Computed values

crystal & system & method & remark & C-H distance in the transition state (breaking bond) [Å] & magnitude of the transition state's imaginary frequency (rigid slab) [cm-1] & net Bader charge on the adsorbate in the transition state [e] & zero-point correction to the forward barrier [eV] \\
\hline
reaction Rh(EtCp)(chd)* → Rh(cyclo[C(CHCH3)CHCHCHCH])(chd)* + H* on Rh(211) precovered with 7.9 O per nm² & 1.78 nm² cell, chd: 1,3-cyclohexadiene & rev-vdW-DF2 & the layer rearranges into a higher form than its reference, and a lower one may exist & 1.49 & 917 & 0.53 & -0.15 \\
the reaction CH3CH2I* → CH2CH2I* + H* on Ru(0001) precovered with 4.9 I per nm² & 1.02 nm² cell & rev-vdW-DF2 & - & 1.61 & 792 & -0.13 & -0.18 \\